crystal, symmetry, case, functional, remark, result
"unpassivated, adsorbate-free Ge(001) surface, 2×1", -, "reaction SiH3CH3(g) → SiH2CH3* + H* (dissociative adsorption; SiH2CH3 goes to the Sn atom and H to the Ge atom) at neighbouring atoms of two dimers in one row (bare Ge and bare Sn), 2.56 nm² slab cell", transition-state theory on r2SCAN+rVV10, this method missed its lab check on barriers, "log10 r (r in s⁻¹ per free site), from the gas phase at 1 Torr and 300 °C -0.6; log10 r (r in s⁻¹ per free site), from the gas phase at 1 Torr and 400 °C -0.2; log10 r (r in s⁻¹ per free site), from the gas phase at 1 Torr and 500 °C 0.1; log₁₀ of the first-order rate constant for reaction from the adsorbed state, in s⁻¹, at 300 °C 6.2; log₁₀ of the first-order rate constant for reaction from the adsorbed state, in s⁻¹, at 400 °C 7.1; log₁₀ of the first-order rate constant for reaction from the adsorbed state, in s⁻¹, at 500 °C 7.8"
a Ge vacancy near the interface of pseudomorphic Si0.75Ge0.25 on Si(001), -, "7.6 Å into the Si0.75Ge0.25 from interface 1, at a site bonded to 2 Ge + 2 Si", TASK, one site in one model; the same calculation in HSE06 missed its lab check, U_eff (q = +1) 0.11 eV; U_eff (q = 0) 0.55 eV
alpha-quartz SiO2, P3221, "C on O's site next to C on O's site, charge -1, spin 1/2, about C1 symmetry, nucleus: C with 1 C at 1.48 Å and 2 Si at 1.80 to 1.82 Å, part of the defect, 1.48 Å from the atom with the most spin", HSE06 hybrid DFT, -, smallest-magnitude principal value of the ¹³C hyperfine tensor -7.18 MHz; principal ¹³C hyperfine coupling constant of intermediate magnitude -8.39 MHz; ¹³C hyperfine tensor eigenvalue with the largest absolute value 91.2 MHz; core spin-polarisation contribution to the ¹³C Fermi contact term -37.4 MHz
Langmuir–Hinshelwood step ZnCl(a) + H(a) → Zn(a) + HCl(a) on the (111) face of Ir, -, -, harmonic transition-state theory on RPBE//rev-vdW-DF2, no saddle was found on the path, "log10 of the site-normalized forward rate constant in s⁻¹ at unit coverages, 200 °C -4.1; log10 of the site-normalized forward rate constant in s⁻¹ at unit coverages, 300 °C -0.9; log10 of the site-normalized forward rate constant in s⁻¹ at unit coverages, 400 °C 1.4; log10 of the reverse reaction rate per site in s⁻¹ at unit coverages and 300 °C 13.1"
gas-phase dissociative electron attachment e⁻ + Bi(OMe)3 → Bi(OMe)2⁻ + OCH3, -, -, r2SCAN-D4//ωB97X-D3(BJ), not checked against measurements, thermochemical threshold Eth(0 K) 1.19 eV
gas-phase reaction Mg(OEt)2 + NH3 → Mg(NH2)(OEt) + EtOH, -, -, transition-state theory on PBE0-D3(BJ), not checked against measurements; the saddle lies below the separated products; the reactants first form a complex; the barrier from the reactants' complex may be much higher, log10 of the rate per molecule in s⁻¹ at a co-reactant partial pressure of 100 Pa and 200 °C 2.2; log10 of the rate per molecule in s⁻¹ at a co-reactant partial pressure of 100 Pa and 300 °C 3.3; log10 of the rate per molecule in s⁻¹ at a co-reactant partial pressure of 100 Pa and 400 °C 4.2
reaction MoH2Cp2(g) + 2 SiCl4(g) + 4 H2(g) → MoSi2(s) + 2 CpH(g) + 8 HCl(g), -, -, ωB97M(2) with measured sublimation enthalpies and rev-vdW-DF2's formation energy of the solid, the same calculation in ωB97M-V missed its lab check, reaction enthalpy ΔH at T = 298 K 4.75 eV
SiClCH3 on the Si-terminated (111) surface of NiSi2, -, -, RPBE//rev-vdW-DF2, the same calculation in rev-vdW-DF2 missed its lab check, "formation energy with CH4(g), SiH4(g), HCl(g) and H2(g) as reference species -0.21 eV"
CO2 on Ru(10-11), -, -, rev-vdW-DF2, -, ZPE change on adsorption -0.02 eV; adsorbate net charge from Bader charge analysis -1.00 e; ΔΦ upon adsorption (1 adsorbate per 0.93 nm²) 0.25 eV; top harmonic vibrational frequency of the adsorbed species 1254 cm^-1
amorphous Si3N4 with 4.3 NH2 and 4.3 NH per nm², -, "reaction [C2H3O2]* + MoO2(acac)2 → acac* + [C2H3O2]MoO2(acac) (MoO2(acac)2 = bis(acetylacetonato)dioxomolybdenum) at a full inhibitor layer of acetic acid (bound by AcOH + NH2* → C2H3O2* + NH3; 4.3 per nm²), 1.16 nm² cell", rev-vdW-DF2//r2SCAN+rVV10, "not checked against measurements; a higher saddle may lie on the way; from a constrained structure, not a true saddle; its edge-sharing tetrahedra may be unusually reactive; one patch of a glass that a learned potential made; the slab has a lower form", transition-state energy referenced to the reactants at infinite separation 2.15 eV; activation energy from the adsorbed state 3.02 eV
an isolated pair of neutral Al and Cu atoms, -, lowest electronic state found, scalar-relativistic r2SCAN, -, HOMO energy at 0.2 Å -4.65 eV; HOMO energy at 0.25 Å -3.52 eV; HOMO energy at 0.3 Å -3.36 eV; HOMO energy at 0.35 Å -3.43 eV; HOMO energy at 0.4 Å -4.07 eV; HOMO energy at 0.45 Å -5.50 eV
gaseous Pt(C2H5)Cl(CO)2, -, -, ωB97X-D3(BJ), -, permanent dipole moment 3.78 D
AlMe2Cl adsorbed on amorphous Ta2O5 with 4.7 OH per nm², -, molecularly adsorbed at 0.79 per nm², rev-vdW-DF2//r2SCAN+rVV10, "not checked against measurements; one small patch, and a learned potential made the glass; counts from the monomer, though the vapour can be largely dimers; the surface is metastable, as it has a lower form", binding energy to the surface (negative if bound) -1.86 eV
monoclinic HfO2, -, "N–Sn complex (N_{i}–Sn_{Hf}), charge +3, atom: Sn with 6 O at 1.96 to 2.34 Å and 1 N at 2.29 Å, part of the defect", r2SCAN ΔSCF, "such values missed their lab check, which had only other elements", "Sn 3d core-level binding energy shift relative to substitutional Sn on the Hf site in charge state 0 0.69 eV; Sn 3d BE shift due to initial-state effects, relative to the Sn-on-Hf defect at q = 0 0.76 eV; core-hole screening contribution to the Sn 3d binding-energy shift with respect to substitutional Sn_Hf with charge 0 -0.07 eV"
"Hf(NMe2)4 adsorbed on hydroxylated β-Ga2O3(010), with 5.8 terminal OH and 5.8 bridging OH per nm²", -, "coverage 0.73 per nm², reacted: HfC8H26N4 (with H2 from the surface, on O)", RPBE-D3//r2SCAN+rVV10, not checked against measurements; other products may be lower, "adsorption energy with surface reaction, referenced to the gas-phase molecule (exothermic negative) -2.96 eV"
polar orthorhombic (Pca21) Hf0.5Zr0.5O2 with Lu on 12.5% of the cation sites and Nb on 12.5% of the cation sites, -, "stress-free, one quasi-random Hf12Zr12Lu4Nb4O64 cell", DFT (PBEsol), not checked against measurements, calculated E_gap (counting any defect levels) 2.99 eV